MACE-MPA-0 (machine-learned potential) predicts that Ag$_4$Au$_3$ (Immm) has an E$_f$ of -0.1 eV atom⁻¹.
GGA-PBEsol gives CuAuBa$_2$As$_2$ (P$\bar{6}$m2) an E$_f$ of -0.8 eV atom⁻¹.
HSE06+D3(BJ) gives a sheet of Ti2PSe2 (R-3m) (1 layer) (remark: doubtful: it includes the strain energy of another functional's geometry) an E$_f$ of -1.2 eV atom⁻¹.
MS1 gives AlGa$_2$Ir$_3$ (P4/mmm) (remark: doubtful: it includes the strain energy of another functional's geometry) an E$_f$ of -0.6 eV atom⁻¹.
SevenNet-l3i5+D3(BJ) (machine-learned potential) gives ZrSOI$_2$ (P$\bar{1}$) an E$_f$ of -1.4 eV atom⁻¹.
MS1 predicts that ordered HgSe$_{0.2}$Te$_{0.8}$ (I$\bar{4}$) (remark: doubtful: it includes the strain energy of another functional's geometry) has an E$_f$ of -0.2 eV atom⁻¹.
HSE gives Ba2MgSi2O7 (P-421m) an E$_f$ of -3.1 eV atom⁻¹.
r²SCAN gives ZrYN$_2$ (R$\bar{3}$m) an E$_f$ of -2.0 eV atom⁻¹.
PET-OMat-S (machine-learned potential) predicts that ordered LaSe$_{0.25}$S$_{0.75}$ (Pm$\bar{3}$m) has an E$_f$ of -2.1 eV atom⁻¹.
r²SCAN+rVV10 gives MgY2GeO6 (R-3) an E$_f$ of -3.2 eV atom⁻¹.
r²SCAN predicts that SnCu$_4$SiSe$_2$Te$_4$ (Cm) has an E$_f$ of -0.2 eV atom⁻¹.
MACE-MPA-0 (machine-learned potential) predicts that Ga$_4$Ba$_9$ (I4/m) has an E$_f$ of -0.2 eV atom⁻¹.
r²SCAN+D3(BJ) predicts that monoclinic Sb2OSSe (C2/m) has an E$_f$ of -0.7 eV atom⁻¹.
r²SCAN gives AlTa$_2$Zr$_3$C$_2$ (P3m1) an E$_f$ of -0.6 eV atom⁻¹.
r²SCAN gives NiCa$_2$ (Pnma) an E$_f$ of -0.1 eV atom⁻¹.
GGA-PBEsol gives TlRbCsSb (Imm2) an E$_f$ of -0.3 eV atom⁻¹.
r²SCAN predicts that Mg3Au2In (P4/mmm) has an E$_f$ of -0.5 eV atom⁻¹.
MACE-MPA-0 (machine-learned potential) gives TiScBa$_2$O$_6$ (Fm$\bar{3}$m) an E$_f$ of -3.1 eV atom⁻¹.
PET-OMat-S (machine-learned potential) gives Y$_2$Ge$_5$ (Pmmn) an E$_f$ of -0.5 eV atom⁻¹.
PET-OMat-S (machine-learned potential) predicts that Al$_2$Ru$_3$CoNb$_4$ (C2) has an E$_f$ of -0.2 eV atom⁻¹.
HSE gives Zn$_2$Ir$_2$B (P4/mbm) (remark: doubtful: it includes the strain energy of another functional's geometry) an E$_f$ of -0.4 eV atom⁻¹.
TM gives Nb$_4$N$_5$ (I4/m) (remark: doubtful: it includes the strain energy of another functional's geometry) an E$_f$ of -1.2 eV atom⁻¹.
HSE predicts that Ti$_4$Ba$_4$P$_7$N (I$\bar{4}$2m) (remark: doubtful: it includes the strain energy of another functional's geometry) has an E$_f$ of -1.2 eV atom⁻¹.
GGA-PBEsol predicts that La2LuScO6 (P3m1) has an E$_f$ of -3.4 eV atom⁻¹.